First-principles data

| formula | symmetry | theory | remark | formation enthalpy [eV atom⁻¹] |
|---|---|---|---|---|
| MgLaLuO4 | I4mm | PBE | - | -3.02 |
| AlGaMgSe4 | R3m | LDA | - | -0.76 |
| ScGaAl2N4 | P4mm | PBE | - | -1.01 |
| Pb2ZrSnO6 | I4mm | PBE | doubtful: it includes the strain energy of another functional's geometry | -1.88 |
| ordered GaP0.25As0.75 | Pmm2 | PBE | - | -0.36 |
| NiNbS4 | P-6m2 | LDA | doubtful: it includes the strain energy of another functional's geometry | -0.77 |
| Hf3Ta5N8 | Pmm2 | PET-OMat-S (machine-learned potential) | - | -1.36 |
| AgScO2 | P3m1 | LDA | - | -2.11 |